With r2SCAN+rVV10, we obtain for YAlSe3 (space group Ama2) a vertical distance between the top and bottom atoms of a layer of 7.84 Å, an interlayer d-spacing of the bulk of 10.93 Å and a min. interlayer contact length of 3.72 Å.